Calculated properties

With r2SCAN+rVV10, we obtain for one CH₄ molecule interacting with a free-standing graphene sheet with a ring hexavacancy whose 6 edge atoms are each bonded to one H atom (at the physisorption minimum) a maximum atomic displacement in the sheet of 0.08 Å and a total magnetic moment of 0.00 μ_B.
Calculations on interstitial H at the coincidence interface of C54 TiSi2(001) with bcc Ta(110) (interface of 6:15 surface cells with one solute atom in each 1.18 nm², lattices rotated 10.7° relative to each other, Ta strain components 1.6% and 0.2%, shortest cell edge a and longest c) with DFT-PBEsol (remark: not checked against measurements; an idealized interface, with no sites tried inside the Ta) yield an E_seg,min (bulk interstitial reference in TiSi₂, negative = bound) of -0.86 eV.
With r2SCAN + transition-state theory with r2SCAN vibrations, we obtain for an extra Si atom adsorbed on the terminating Si layer of MnP-type IrSi(011) (lowest-energy termination, no surface reconstruction) (remark: this method missed its lab check on pure metals' adatoms; the perfect crystal would probably distort at 0 K; the crystal distorts easily, so it may depend on the cell; may not be converged with the cell's size) a log₁₀ δD (surface mass transport, cm³/s, 100 °C, across [100], stoichiometric) of -28.3, a log₁₀ δD (surface mass transport, cm³/s, 300 °C, across [100], stoichiometric) of -22.0 and a log₁₀ δD (surface mass transport, cm³/s, 400 °C, across [100], stoichiometric) of -20.2.
Calculations on the (B_Ge–Oᵢ) defect complex in zinc-blende Si₀.₅Ge₀.₅ (an ordered alloy, charge -1, atom: O with 1 B at 1.41 Å and 1 Si at 1.59 Å, part of the defect) with PBEsol ΔSCF on r2SCAN geometries (remark: such values missed their lab check; one k-point can split like atoms by about 0.3 eV) yield an O 1s core-level binding energy shift relative to interstitial O in charge state 0 of 0.25 eV.
With optB88-vdW//rev-vdW-DF2, we obtain for the elementary step CH₃CH₂CH₂* → CH₃CH₂CH* + H* at the Co/Si-terminated (100) surface of CoSi (remark: the same calculation in rev-vdW-DF2 missed its lab check) an activation barrier relative to the adsorbed reactant of 0.59 eV.
Calculations on the reaction Ni(tmeda)(C2H5)Cl* → Ni(tmeda)Cl* + C2H5* on Al/Ni-terminated NiAl(110) (tmeda: tetramethylethylenediamine) with rev-vdW-DF2 (remark: this method missed its lab check) yield an activation barrier relative to the adsorbed reactant of 0.92 eV.
With DFT-r2SCAN, we obtain for the point defect Tiᵢ in 4H-silicon carbide (spin-polarized, total moment 2 μB at charge state +2 and 3 μB at charge state +1) a mass-weighted structural difference ΔQ = (Σ m_i ΔR_i²)^½ between charge states +2 and +1 of 0.78 amu^½ Å and a largest atom displacement on changing charge state, +2/+1 of 0.06 Å.
With DFT-r2SCAN, we obtain for Cl at the Cu(111)/Ta₂N(0001) coincidence interface (trigonal Ta₂N, Ta-terminated) (one solute atom per 0.72 nm², with Ta₂N strained -1.2% and -1.2% to fit a 13:9 surface-cell match at 13.9° rotation) (remark: not checked against measurements; an idealized interface, with no sites tried inside the Ta2N; the conductor would break within itself first) a surface segregation energy, substitutional solute in bulk Cu to the Cu fracture surface, negative if bound of -3.82 eV.
Calculations on the Li + Ne system (two neutral atoms in free space) (lowest electronic state identified) with scalar-relativistic r2SCAN yield an E_HOMO at R = 0.25 Å of -3.69 eV, an E_HOMO at R = 0.3 Å of -3.49 eV, an E_HOMO at R = 0.35 Å of -3.35 eV, an E_HOMO at R = 0.4 Å of -3.25 eV, an E_HOMO at R = 0.45 Å of -3.14 eV and an E_HOMO at R = 0.5 Å of -2.99 eV.
With PBE0-D3(BJ), we obtain for gaseous NbCl4(SH) a shortest Nb–Cl bond distance between the central atom and a ligand of 2.264 Å, a longest Nb-Cl bond length, centre to ligand of 2.306 Å, a R(Nb-S), central atom-ligand of 2.367 Å, an IAO charge on the central Nb of 1.22 e and a Bader partial charge on the Nb centre of 2.34 e.
Calculations on the point defect Fe_Ga in IGZO (P2/m, #10) (Ga and Zn ordered in rows, charge 0, spin 5/2, about Cs symmetry, nucleus: O with 1 Fe at 1.89 Å, 2 Zn at 1.97 Å and 1 Ga at 2.17 Å, 1.89 Å from the atom with the most spin) with DFT-HSE06 yield a principal component of A(¹⁷O) with the smallest absolute value of -9.19 MHz, a ¹⁷O principal hyperfine coupling constant (middle by magnitude) of -10.7 MHz, a largest-magnitude principal value of the ¹⁷O hyperfine tensor of -17.5 MHz and a core spin-polarisation contribution to A_iso(¹⁷O) of 4.74 MHz.
Calculations on the band of the symmetric Mo-F stretch of F bonded to Mo (mixed with the bend of OH bonded to two Al; one mode per cell) at the reacting site after the step O-MoF5* + H2O → O-MoF4(OH)* + HF (earlier: MoF6 binds at O-H and loses F as HF) on hydroxylated α-Al2O3(0001), with 15.3 bridging OH per nm² (1.4 nm² cell) with rev-vdW-DF2 (remark: not checked against measurements; the product may have lower forms; less sure, as it couples to atoms that were held) yield an IR band intensity per simulation cell (electric field along the surface normal) of 52 km/mol.